r²SCAN+rVV10 gives the reaction O-H* + SiMe3(NC4H8) → O-SiMe2(NC4H8)* + CH4 (first ligand exchange) on α-cristobalite SiO2(101) with 4.9 single silanols per nm² (1.63 nm² cell) a bond distance of the new Si-O bond in the product state of 1.68 Å.